Simulation summary

## Ga4AlP2As3 (R3m), +3% biaxial strain in the (0001) plane, other dimensions held
HSE results
frequency of the lowest Γ-point optical mode (negative values denote imaginary frequencies): 49.49 1/cm

## CdIn$_{2}$GeSbAs$_{3}$ (No. 8), +1.5% [010] uniaxial strain
SevenNet-l3i5 (machine-learned potential) results
frequency of the lowest Γ-point optical mode (negative values denote imaginary frequencies): 47.10 1/cm